Computed values

At the r2SCAN+rVV10 level, triclinic C10H14FeN4O12 (#2) (under 8 GPa) (remark: doubtful: two programs disagree under rVV10) shows a net magnetic moment μ of 0.10 μ_B/atom.
At the PBEsol level, tetragonal ordered AgAl0.5Ga0.5Se2 (#82) shows an enthalpy of formation of -0.49 eV/atom.
At the HSE06 level, orthorhombic MgHgZnS3 (#44) shows an enthalpy of formation of -0.89 eV/atom.
At the PET-OMat-S (machine-learned potential) level, MgAl2Se4 (P-42m) (P-42m order) shows a V/N of 25.8 Å3/atom.